Computed values

When BaO (Fm-3m) is measured, the band gap is 4.2 eV (single crystal). When BaO (NaCl type, Fm-3m) is measured, the smallest direct gap is 3.98 eV (single crystal, 2 K, direct gap at X point). We ran DFT-HSE06 on barium oxide (P6$_{3}$/mmc) and found that its calculated smallest direct gap is 3.50 eV and its bandgap calculated with spin–orbit coupling (SOC) is 3.47 eV.